First-principles data

molybdenum mononitride (MoN) in Pnma, orthorhombic, one He atom captured by the Mo monovacancy, He adjacent to 6 N and 4 Mo by r2SCAN → nearest He–N separation 2.20 Å, nearest He–Mo separation 2.72 Å, off-centre distance of helium from the closest ideal molybdenum site (vacated) 0.13 Å